SCAN+rVV10 run on Cu2ZnGeTe4 (I-42m), As substituting for Zn, 1 in 4 (remark: doubtful: it includes the strain energy of another functional's geometry) finished: substitutional energy = 1.99 eV
PBEsol run on MgTiNi (P4/nmm) finished: ΔHf = -0.25 eV/atom
r2SCAN run on In2ScSe4 (R-3m, rhombohedral), ultrathin sheet, number of layers: 2 finished: calculated energy gap = 0.00 eV
HSE06 run on LaP6Y5 (C2/m, monoclinic) finished: DOS within ~0.4 eV of EF = 0.056 states/eV per atom
PBEsol run on Ag5Al6Au3 (Amm2, orthorhombic) finished: ΔHf = -0.21 eV/atom
PET-OMat-S (machine-learned potential) run on Co3Pt4W2 (C2/m, monoclinic) finished: ΔHf = -0.18 eV/atom
HISS run on CdSn3Te4 (P4/mmm, tetragonal), (110) surface plane, 12.4 Å thick film (remark: doubtful) finished: electron affinity = 4.14 eV
r²SCAN+SOC run on BaSr2Ca4 (P3m1), (11-20) surface, 10.0 Å film (remark: doubtful: it includes the strain energy of another functional's geometry) finished: specific surface energy = 0.44 J m⁻²
r2SCAN run on GdPd2Si (Pnma), (100) surface, 7.3 Å film finished: work function = 4.46 eV
BLYP run on InLa4Te3 (I4/mmm, tetragonal), (100) surface plane, 9.6 Å thick film finished: DOS within ~0.2 eV of EF = 0.527 states/eV per atom
PBEsol run on AuPt2Sn4 (R-3m, rhombohedral), Al_Sn defect (6-fold site), 1-in-16 replacement finished: DOS within ~0.4 eV of EF = 0.340 states/eV per atom
r2SCAN run on Fe6GaGe (P4/mmm, tetragonal), Si_Ge defect, 1-in-4 replacement finished: DOS within ~0.4 eV of EF = 0.456 states/eV per atom, DOS spin polarization near EF = -11.15 %, net spin magnetic moment per cell = 59.14 μB, largest single-site spin moment (m_max) = 2.616 μB
HSE06 run on GaAl5PAs5 (R3), neutral As vacancy (site 1 of 3), 24-atom cell, from the pure elements (remark: doubtful: it includes the strain energy of another functional's geometry) finished: E_f = 4.64 eV
PBEsol run on ordered CsI1.5Br0.5 (Cm, monoclinic) (remark: doubtful: the cell and its end members may not have kept one structure) finished: mixing enthalpy with respect to C2/m CsBr2 and C2/m CsI2 = -16.25 meV/atom
HISS run on Rb (I4/mmm, tetragonal), (001) surface plane, 5.3 Å thick film finished: calculated energy gap = 0.00 eV; vs measured: bulk Rb (Im-3m): band gap = 0 eV (a metal, no gap)
r2SCAN run on Al7As2Sb5 (P1), neutral Sb-on-Al antisite (site 7 of 7), 42-atom cell finished: calculated largest energy gap near the Fermi level = 0.265 eV, calculated gap between the highest occupied and lowest unoccupied levels = 0.000 eV
PBEsol run on Al3Ir2RhZr3 (P31m, trigonal), neutral V_Ir defect, 27-atom simulation cell, with respect to the elemental phases finished: E_f = 2.72 eV
SevenNet-0 (machine-learned potential) run on CoMo2Ru5 (P4/mmm, tetragonal) finished: mean atomic volume = 14.0 Å3/atom
r2SCAN run on O3V2 (R-3, rhombohedral), (11-20) surface plane, 7.2 Å thick film (remark: doubtful) finished: electron affinity = 4.20 eV
PET-OMat-S (machine-learned potential) run on PtTa2 (I4/mcm, tetragonal), Hf_Ta defect, 1-in-16 replacement finished: substitutional energy = -0.44 eV
HSEsol run on PbAl2ZrO6 (P-3m1), (10-10) surface, 6.0 Å film finished: electron affinity = 2.71 eV
HISS run on Cd3ZnS4 (R3m), (11-20) surface, 6.0 Å film finished: electron affinity = 3.55 eV
MACE-MPA-0 (machine-learned potential) run on Hf6In5Sb (Cmmm, orthorhombic), Zn_In defect (site 2 of 3), 1-in-15 replacement finished: substitutional energy = 0.08 eV
HSE06 run on Mo2Si4TiZr (Pmm2, orthorhombic), Hf_Zr defect, 1-in-4 replacement (remark: doubtful: it includes the strain energy of another functional's geometry) finished: substitutional energy = 0.00 eV